GGA-PBEsol predicts that a neutral Ba vacancy in Ba2Pd4ZnIn3 [C222] (30-atom cell, from the pure elements) has a defect formation enthalpy ΔH$_f$ of 2.9 eV.